Computed values

rev-vdW-DF2//r2SCAN+rVV10 gives the reaction Hf(NMe2)4 → HfC4H12N2* + C2H6N* + C2H6N* (Hf(NMe2)4 = tetrakis(dimethylamido)hafnium) at a full inhibitor layer of butanethiol (bound by BuSH → C4H9S* + H*; 0.7 per nm²) on dried amorphous SiO2, with strained, exposed Si and 1.4 free OH per nm² (1.45 nm² cell) (remark: not checked against measurements; one patch of a glass that a learned potential made; the slab has a lower form) a ΔE, separated reactants → adsorbed products of -1.60 eV.